## InAl3Sb2As2 [No. 115]
PBEsol results
density: 4.474 g/cm³
average nearest-neighbour interatomic distance: 2.575 Å
a-axis lattice constant: 4.264 Å
c: 12.02 Å
Sb-site bond length averaged over the 4 nearest neighbours: 2.648 Å